Crystal; Space group; System; Functional; Computed band gap [eV]
BaAu4Bi4; I4/m; -; hybrid DFT (HSE06); 0.00
alpha-Ga4GeO8; C2/m; under uniaxial strain of +3% in the [010] direction, other dimensions fixed; N12; 2.19
Ta11NbCr4; Pm-3m; ε_[111] = +2%, uniaxial; DFT (r2SCAN); 0.00
BaHfBi2O8; C2/m; -; r²SCAN0; 3.17